First-principles data

crystal & space group & case & theory & result \\
\hline
B19 TiAu & Pmma & (110) surface, 3.6 Å film & DFT (PBEsol) & work function Φ 4.01 eV \\
PtSnV$_2$S$_4$Se$_4$ & - & nanosheet & PW91 & density of electronic states g(E) within roughly 0.4 eV on either side of the Fermi level 0.525 states/eV per atom; spin polarisation in the vicinity of the Fermi level 71.20 %; largest on-site spin moment 1.099 μ_B \\